Calculated properties

wurtzite GaN in P6_3mc, Mn_Ga-Zn_Ga associate, charge +1, spin 1, about Cs symmetry, nucleus: Ga with 4 N at 1.90 to 2.04 Å, 3.22 Å from the atom with the most spin, mean of 2 alike by DFT-HSE06 (remark: the isotropic part lacks core polarization) → A_iso(⁶⁹Ga) 24.9 MHz, dipolar hyperfine coupling T(⁶⁹Ga) (A∥ = A_iso + 2T) 1.71 MHz